Simulation summary

Q: What does r2SCAN+D3(BJ) give for Sn substituting for In (next to 4 As) in In2AsSb in P-4m2 (25% Sn)?
A: The theoretical gap between the highest occupied and lowest unoccupied levels is 0.000 eV.

Task: estimate the GGA-PBE result for Bi replacing Sb (Bi(Sb)) in In3P2Sb in P3m1, No. 156 (1 in 4).
Answer: theoretical gap between the highest occupied and lowest unoccupied levels 0.000 eV

Task: estimate the HSE06+D3(BJ) result for In replacing Sn (In(Sn)) (site 2 of 2) in MgCdSn2O6 in R3, No. 146 (25% In).
Answer: theoretical gap between the highest occupied and lowest unoccupied levels 0.000 eV

Task: estimate the GGA-PBE result for a neutral single vacancy (V(C)) in 3R graphite (C) (under -0.75% of biaxial strain in the (0001) plane, 32-atom cell).
Answer: theoretical gap between the highest occupied and lowest unoccupied levels 0.000 eV

Task: estimate the GGA-PBEsol result for Pb replacing Ga (Pb(Ga)) (3-fold site) in RuGa3 in P4_2/mnm, No. 136 (4.17% Pb).
Answer: theoretical gap between the highest occupied and lowest unoccupied levels 0.000 eV

Task: estimate the WC result for neutral Te on the Se site (Te(Se)) in HgZnSeTe in R3m, No. 160 (28-atom cell).
Answer: theoretical gap between the highest occupied and lowest unoccupied levels 0.053 eV

Task: estimate the GGA-PBEsol result for Cd2SeTe in R3m, No. 160.
Answer: theoretical gap between the highest occupied and lowest unoccupied levels 0.171 eV

Q: What does PW91 give for Al substituting for Sn in MoSnSi in P3212 (16.7% Al)?
A: The theoretical gap between the highest occupied and lowest unoccupied levels is 0.000 eV.